CoIr(001) surface (space group I4_1/amd), 5.6 Å film / GGA-PBEsol / magnetic moment: 0.7 μB/atom
niobium(II) oxide (NbO), (110) thin film, about 10 Å thick / GGA-PBEsol / density of states within about 0.2 eV of the Fermi level: 0.600 states/eV per atom
HfS4Sn (space group C2/c), two-dimensional crystal, 2 layers / HSE06+D3 / ionization potential: 7.4 eV
Nb2MoZn (space group P4/mmm), (110) surface, 11.5 Å film / optB86b-vdW / density of states within about 0.2 eV of the Fermi level: 0.778 states/eV per atom
LaRu2YZn (space group Cm), Ti on the Y site (TiY), 1 in 6 / r2SCAN+SOC (remark: doubtful: it includes the strain energy of another functional's geometry) / substitution energy: 0.8 eV
Y2Ag2Sn (space group P4/mbm), (100) surface, 15.2 Å film / HSE / theoretical band gap: 0.0 eV
CuFe5Ni6 (space group Cmmm) / SevenNet-l3i5 (machine-learned potential) (remark: without LO-TO splitting) / highest zone-center phonon: 288 cm-1
Mo4NbW2(100) surface (space group I4mm), 4.7 Å film / r²SCAN / work function: 3.9 eV
TaMo3 (space group P4/nmm), (001) surface, 12.7 Å film / HSE / density of states within about 0.2 eV of the Fermi level: 1.032 states/eV per atom
CoNi(10-11) surface (space group P-3m1), 6.2 Å film / GGA-PBEsol / magnetic moment: 1.2 μB/atom
Pd3Pt2 (space group I4/mmm), neutral vacant Pd site (VPd) (next to 4 Pd and 8 Pt), 25-atom cell / GGA-PBEsol / density of states within about 0.4 eV of the Fermi level: 1.540 states/eV per atom
C4NOZr6 (space group C2/m) / MACE-MPA-0 (machine-learned potential) / bulk modulus: 249 GPa
HfTi4NbN6 (space group Pm), Pb substituting for Ti (site 4 of 4), 1 in 8 / rVV10 (remark: doubtful: it includes the strain energy of another functional's geometry) / substitution energy: 7.7 eV
CdSnTe4Zn2(100) surface (space group I-4), 9.8 Å film / GGA-PBEsol / electron affinity: 4.3 eV
CaLa2O6Zr(010) surface (space group P2_1/c), 9.0 Å film / LDA (remark: doubtful: it includes the strain energy of another functional's geometry) / surface energy: 1.2 J/m2
Hf3S2Se3Te (space group Cm), neutral Te interstitial (Te(i)), 27-atom cell / HSE06+D3(BJ) / theoretical widest gap near the Fermi level: 0.874 eV / theoretical gap between filled and empty levels: 0.874 eV
CuInSn (space group P4/nmm), (100) surface, 4.5 Å film / N12 / work function: 3.8 eV
AuCaGeY(110) surface (space group F-43m), 10.1 Å film / r²SCAN (remark: doubtful) / density of states within about 0.2 eV of the Fermi level: 0.175 states/eV per atom
In3O2Ti9 (space group P-3m1) / r²SCAN / density of states within about 0.4 eV of the Fermi level: 0.979 states/eV per atom
trirutile-type Bi2MgO6, Pb on the Bi site (PbBi), 25% Pb / GGA-PBEsol (remark: doubtful: the moment doesn't fit the electron count, so bands are partly filled on this k-mesh) / net spin moment of the cell: 0.526 μB / largest spin moment on one atom: 0.060 μB
ordered Ba0.25Sr0.75PtTe (space group C2/m) / HSE / theoretical band gap: 0.0 eV
Br2ITi (space group Cmcm), Sn on the Ti site (SnTi), 1 in 8 / rVV10 / lattice constant a: 11.41 Å / lattice constant b: 6.962 Å / lattice constant c: 6.481 Å / mean distance from the doped site to its 8 nearest neighbours: 3.132 Å / change in volume per atom: 4.861 %
Al2CaSe4(100) surface (space group I422), 3.7 Å film / GW (G₀W₀@r2SCAN) / theoretical band gap: 5.5 eV
Al5Ni2Ti, (100) thin film, about 8 Å thick (on the ordered crystal's own axes), with Si for the outermost Al / r²SCAN / density of states within about 0.2 eV of the Fermi level: 0.475 states/eV per atom
HfNiRuZn (space group Pmmm) / HSE12 / density of states within about 0.4 eV of the Fermi level: 0.157 states/eV per atom / shear modulus (Hill average): 84.68 GPa / Young's modulus (Hill average): 220.1 GPa / Poisson's ratio (Hill average): 0.300
half-Heusler NiSbTi(110) surface, 6.2 Å film / HISS / theoretical band gap: 0.0 eV
LuNiAl2 (space group Cmcm), (001) surface, 6.8 Å film / HSE / work function: 4.0 eV
AgInLa4(110) surface (space group P4/mmm), 11.1 Å film / r2SCAN+D3(BJ)-ATM / density of states within about 0.2 eV of the Fermi level: 1.120 states/eV per atom
AuCMn2 (space group R-3m) / OFR2 (remark: doubtful: it includes the strain energy of another functional's geometry) / formation energy: -0.1 eV/atom
FeNi2Pt(100) surface (space group I4/mmm), 7.3 Å film / BEEF-vdW (remark: doubtful: it includes the strain energy of another functional's geometry) / surface energy: 2.1 J/m2
Np2Se5 (space group P4_2/nmc) / LDA / density of states within about 0.4 eV of the Fermi level: 1.863 states/eV per atom / spin polarisation near the Fermi level: 92.05 % / largest spin moment on one atom: 3.153 μB
SnTi2 (space group P6_3/mmc), Cu on the Sn site (CuSn), 1 in 12 / GGA-PBEsol / density of states within about 0.4 eV of the Fermi level: 1.006 states/eV per atom